## Ti3GeO (Cmcm), on the lattice of Zr3GeO
r²SCAN results
mean nearest-neighbor separation: 2.376 angstrom
average distance from the Ti site to its 2 nearest neighbors: 2.304 angstrom

## Ti3S5Te (#157), on the lattice of Hf3S5Te
rev-vdW-DF2 results
B0: 12 GPa

## TiMoS2Te2 (P-6m2)
r²SCAN+rVV10 results
density of electronic states g(E) within roughly 0.2 eV on either side of the Fermi level: 0.657 states/eV per atom
spin polarization near EF: 33.00 %
largest atomic spin magnetic moment: 0.157 μ_B

## MnCoPd2Ni2 (#10)
HSE results
density of electronic states g(E) within roughly 0.2 eV on either side of the Fermi level: 0.217 states/eV per atom
spin polarization near EF: -13.30 %
largest atomic spin magnetic moment: 4.127 μ_B